formula & space group & system & method & hole mass (harmonic mean over directions) [m_e] & energy relative to the unstrained cell [meV/atom] & uniaxial stress, positive in tension [GPa] \\
\hline
Ga2CS & R3m & +1% strain applied along the [0001] axis & DFT-PBE & 0.291 & 0.427 & 0.821 \\